Simulation summary

[PET-MAD-S 1.6 (machine-learned potential)] B2NP [R3m]: average volume per atom = 8.8 A^3/atom
[GW (G0W0@PBE)] ordered Na0.5Li0.5S [P3m1], ε_biax = +1.5% in the (0001) plane: computed lowest direct band-gap energy E_dir = 2.863 eV